Within HSE06, the (010) facet of AlAu2Pd3 (Cmmm, #65) (18.6 Å film) is found to have a density of states within about 0.2 eV of the Fermi level of 0.232 states/eV per atom.
Within MVS, the (110) surface of VNi (P4/nmm) (10.4 Å film) is found to have a density of states within about 0.2 eV of the Fermi level of 0.964 states/eV per atom.
Within LDA, BaPdP (P-6m2) is found to have a density of states within about 0.2 eV of the Fermi level of 0.607 states/eV per atom and a mean Fermi velocity of 4.528 10⁵ m/s.
Co2ZrP2 (I4/mmm, #139) was studied in PBEsol, where its density of states within about 0.2 eV of the Fermi level equals 0.478 states/eV per atom, its spin polarisation near the Fermi level equals 1.34 %, its shear modulus (Hill average) equals 111.8 GPa, its Young's modulus (Hill average) equals 285.9 GPa, its elastic constant C11 equals 372.4 GPa and its elastic constant C12 equals 105.7 GPa.
The (11-20) facet of AlAuTi (P-6m2, #187) (6.5 Å film) was studied in HSE06, where its density of states within about 0.2 eV of the Fermi level equals 0.592 states/eV per atom.
The (100) facet of Rh3YP (I4mm, #107) (5.9 Å film) was studied in vdW-DF-C09, where its density of states within about 0.2 eV of the Fermi level equals 0.672 states/eV per atom.
Within HSEsol, the (100) facet of Ga2Co2Y (I4/mmm, #139) (8.0 Å film) is found to have a density of states within about 0.2 eV of the Fermi level of 0.532 states/eV per atom.
Within PBEsol, Mn3TaTi2 (P4/mmm, #123) is found to have a density of states within about 0.2 eV of the Fermi level of 0.869 states/eV per atom.
The (11-20) facet of FeZrSb (P6_3mc, #186) (8.6 Å film) was studied in MS0, where its density of states within about 0.2 eV of the Fermi level equals 0.467 states/eV per atom, its spin polarisation near the Fermi level equals -40.35 % and its largest spin moment on one atom equals 2.519 μB.
Within LDA, the (10-11) facet of In3Ti4 (P6_3/m, #176) (7.8 Å film) is found to have a density of states within about 0.2 eV of the Fermi level of 1.272 states/eV per atom.
Within PBEsol, the (001) facet of IrBaP (Cmce, #64) (15.4 Å film) is found to have a density of states within about 0.2 eV of the Fermi level of 0.827 states/eV per atom.
The (100) facet of TaAsTe (Immm, #71) (5.4 Å film) was studied in r²SCAN, where its density of states within about 0.2 eV of the Fermi level equals 0.498 states/eV per atom.
Within HSE06, the (11-20) facet of Cu4Ag2Ni (R3m, #160) (6.6 Å film) is found to have a density of states within about 0.2 eV of the Fermi level of 0.247 states/eV per atom, a spin polarisation near the Fermi level of 7.86 % and a largest spin moment on one atom of 0.974 μB.
Within LDA, the (110) surface of PdCuAl2 (Fm-3m) (12.7 Å film) is found to have a density of states within about 0.2 eV of the Fermi level of 0.294 states/eV per atom.
The (110) facet of MoNb2Zr (P4/mmm, #123) (4.6 Å film) was studied in HSE06, where its density of states within about 0.2 eV of the Fermi level equals 1.053 states/eV per atom.
Within vdW-DF2, a film, in (110) orientation, of CoCaLiH6 (about 9 Å thick, with Cl for the outermost H) is found to have a density of states within about 0.2 eV of the Fermi level of 0.104 states/eV per atom.